Simulation summary

Within DFT-HSE06, the Al–C complex (Al_Si–C_i) in 4H-silicon carbide (4H polytype, charge 0, spin 1/2, on the quasi-cubic site of Si, about Cs symmetry, nucleus: Si with 4 C at 1.85 to 1.90 Å, 4.54 Å from the atom with the most spin, mean of 2 alike) (remark: rough, as it's sensitive to the k-mesh; the isotropic part lacks core polarization) is found to have an isotropic hyperfine constant a(²⁹Si) of -12.3 MHz and a ²⁹Si anisotropic HFCC A_aniso (A∥ = A_iso + 2A_aniso) of -0.89 MHz. Within r²SCAN on HSE06 geometries, the Fe–H complex (Fe_i–H_i) in c-silicon (charge 0, spin 3/2, about Cs symmetry, nucleus: Si with 1 H at 1.58 Å, 3 Si at 2.32 to 2.39 Å and 1 Fe at 2.39 Å, 2.39 Å from the atom with the most spin) (remark: the isotropic part lacks core polarization) is found to have an isotropic hyperfine constant a(²⁹Si) of -10.2 MHz and a ²⁹Si anisotropic HFCC A_aniso (A∥ = A_iso + 2A_aniso) of -2.39 MHz. Within PBEsol on HSE06 geometries, the C–vacancy complex (C_N–V_N) in beta-silicon nitride (charge +1, spin 1/2, on the N site with 3 Si at a mean 1.74 Å and the N site with 3 Si at a mean 1.74 Å, about C1 symmetry, nucleus: Si with 4 N at 1.72 to 1.75 Å, 4.47 Å from the atom with the most spin) (remark: this charge is never the stable one; the isotropic part lacks core polarization) is found to have an isotropic hyperfine constant a(²⁹Si) of -6.61 MHz and a ²⁹Si anisotropic HFCC A_aniso (A∥ = A_iso + 2A_aniso) of -0.74 MHz. Within DD-PBE0 on HSE06 geometries, the H–H complex (H_i–H_i) in alpha-quartz silica (charge -1, spin 1/2, about C2 symmetry, nucleus: Si with 2 H at 1.63 Å and 4 O at 1.68 to 1.73 Å, 1.63 Å from the atom with the most spin) (remark: this charge is never the stable one; the isotropic part lacks core polarization) is found to have an isotropic hyperfine constant a(²⁹Si) of 71.2 MHz and a ²⁹Si anisotropic HFCC A_aniso (A∥ = A_iso + 2A_aniso) of -12.7 MHz.